At the PBEsol level, Sb3TeS (space group P2/c) (2 + 2 superlattice) shows a density of states within about 0.4 eV of the Fermi level of 0.426 states/eV per atom.

At the r2SCAN+rVV10 level, tetragonal HfRu₂Cu (space group P4/mmm, No. 123) shows a density of states within about 0.4 eV of the Fermi level of 0.989 states/eV per atom.